Computed values

crystal & system & theory & Ir–O (ligand carbonyl) bond distance [Å] & shortest iridium–water bond length [Å] & Ir–H2O bond length (max) [Å] \\
\hline
aqueous-phase [Ir(C$_5$H$_7$O$_2$)(H$_2$O)$_4$]2+ & octahedral, singlet, ligand bound by 2 carbonyl O; ligand, in any protonation state: acetylacetonate & B3LYP-D4/C-PCM with no outer waters & 1.992 & 2.064 & 2.103 \\